Computed values

monoclinic F₈Ga₂Ta (C2/m, #12) was studied in rVV10 (remark: doubtful: two programs disagree under rVV10), where its V/N equals 14.9 A^3/atom.
Within r2SCAN+D4+SOC, tetragonal AgInO₄Zn₂ (I4̄2m, #121) is found to have a V/N of 13.6 A^3/atom.
NbNi2Si2 (I4/mmm) was studied in GGA-PBEsol, where its V/N equals 12.7 A^3/atom.
orthorhombic Br₄Cs₃Fr (Cmmm, #65) was studied in B1WC, where its V/N equals 47.7 A^3/atom.
Within GGA-PBEsol, orthorhombic BaO₆SrZr₂ (Imm2, #44) is found to have a V/N of 14.1 A^3/atom.
Within r²SCAN, orthorhombic ordered CdSe₀.₂Te₀.₈ (Imm2, #44) is found to have a V/N of 33.9 A^3/atom.
Within WC, rhombohedral InNSc₂ (R3̄m, #166) is found to have a V/N of 16.8 A^3/atom.
orthorhombic Pb₄S₃Se₂Sn (Imm2, #44) was studied in r²SCAN, where its V/N equals 27.4 A^3/atom.
Within r²SCAN, orthorhombic Cd₂HgSSe₃Zn (Pmm2, #25) (biaxially strained by -2.4% in the (001) plane) is found to have a V/N of 25.9 A^3/atom.
cubic CuRu₂Ta (Fm3̄m, #225) was studied in PET-OMAD-S (machine-learned potential), where its V/N equals 13.9 A^3/atom.
rhombohedral AsGaInP (R3m, #160) was studied in HISS, where its V/N equals 24.1 A^3/atom.
Within GGA-PBEsol, Rb2Ba2BiSb (P-4m2) is found to have a V/N of 48.4 A^3/atom.
Within r²SCAN, BaSrN6Cl2 (Pm) is found to have a V/N of 18.2 A^3/atom.
Zn3TeS2 (I212121) (+3% biaxial strain in the (001) plane) was studied in Stillinger-Weber (force field), where its V/N equals 21.9 A^3/atom.
tetragonal Ni₂P₂Zr (I4/mmm, #139) (biaxially strained by -1% in the (100) plane) was studied in HSE, where its V/N equals 12.6 A^3/atom.
tetragonal CHfN₃Nb₃ (I4mm, #107) was studied in r2SCAN+D3(BJ), where its V/N equals 11.0 A^3/atom.